Computed values

MgAl11 [P6/mmm] was studied in r2SCAN meta-GGA, where its product of resistivity and electron mean free path along the least favourable axis equals 7.06 ×10⁻¹⁶ Ω m².
Within r2SCAN meta-GGA, Cs4Zn3F10 [Cmce] is found to have an energy separation between the two highest valence bands of 0.00 eV.
NiAu2F8 [C2] was studied in r2SCAN+U+rVV10, where its hydrostatic pressure coefficient of the energy gap equals -45.0 meV/GPa, its theoretical band gap volume deformation potential equals 1.57 eV, its theoretical direct band gap deformation potential ∂E_g,dir/∂ln V equals 1.52 eV, its d ln M/d ln V equals -0.01 and its bulk modulus equals 35.0 GPa.
Within r2SCAN meta-GGA, CaAgGe [Pnma, No. 62] is found to have an average Bader charge of Ca of 1.39 e, an average Bader charge of Ag of -0.59 e and an average Bader charge of Ge of -0.80 e.
Within r2SCAN meta-GGA, Nb₂FeCoIr₂Zn₂ [P-4m2, No. 115] is found to have a net magnetization of 0.00 Bohr magnetons per atom.
Within r2SCAN meta-GGA, V₂Pd₉Te [P4/mmm, No. 123] is found to have a cell volume per atom of 15.3 Å³ per atom.
Within HSE06 hybrid DFT, Ce₃PS₂ [Immm, No. 71] is found to have a theoretical band-gap energy of 0.00 eV.
YbPtP [P-6m2] was studied in r2SCAN meta-GGA, where its ε_2^inter(3 eV) equals 7.9 and its ε_2^inter(5 eV) equals 7.1.